Simulation summary

Formula; Case; Functional; Remark; Result
reaction SiHCl₃* → SiHCl₂* + Cl* on Ni-terminated δ-Ni₂Si(100) (axes b < a < c) precovered with 5.7 CO per nm²; A = 1.05 nm²; harmonic transition-state theory on r2SCAN+rVV10//rev-vdW-DF2; "the same calculation in rev-vdW-DF2 missed its lab check on clean surfaces' barriers; the layer rearranges into a higher form than its reference, and a lower one may exist; it may split as it lands; the saddle has no imaginary mode on a rigid slab; the barrier may be too low, as DFT didn't follow the whole path"; "base-10 logarithm of the forward reaction rate constant in s⁻¹ at 200 °C 7.3; base-10 logarithm of the forward reaction rate constant in s⁻¹ at 300 °C 8.2; base-10 logarithm of the forward reaction rate constant in s⁻¹ at 400 °C 8.8"
a single Au adatom at a B step (with a triangular microfacet) of Rh(111); -; transition-state theory on r2SCAN+rVV10 with PBEsol's prefactor; "this method missed its lab check on barriers; the slab's magnetism may be an artefact"; "terrace diffusion hop rate per path at 25 °C 5.8e+09 s⁻¹; terrace diffusion hop rate per path at 100 °C 1.7e+10 s⁻¹; terrace diffusion hop rate per path at 250 °C 5.6e+10 s⁻¹"
short-circuited TiN(111)/Hf₀.₅Zr₀.₅O₂(001)/TiN(111) capacitor with a polar Pca2_1 film and Ti-terminated electrodes; 8 cation planes thick, ordered alloy, rock-salt TiN strained to fit the film, abrupt single-domain model, polarization counted from cubic fluorite, with 1/2 O removed and 1/2 N added for each outermost cation at its top interface, polarized away from the top interface, at the interface that the polarization points toward; r2SCAN+rVV10; "not checked against measurements; the film became distorted at an interface; the film reconstructed here"; "interfacial separation (outermost film cations to first electrode plane) 2.63 Å; buckling of the interfacial electrode plane 0.19 Å; areal charge density σ of the nearer electrode half from Bader analysis 5.86 e/nm²; ⟨q_Bader⟩ of the film's outermost O atoms -1.41 e; furthest extent of the film's oxygen beyond its last cation layer towards the electrode 1.54 Å"
ordinary O atom close to the interface between SiO₂ and the underlying Si(110); 0.6 Å into the amorphous SiO2 from interface 2, total charge +1, reaction: H in a bond of the channel → H on the interface's O; HISS; "one path at one site in one model; may include a change elsewhere in the stack; not checked against measurements"; "forward barrier height 1.55 eV; reverse reaction barrier 1.43 eV; reaction energy 0.12 eV"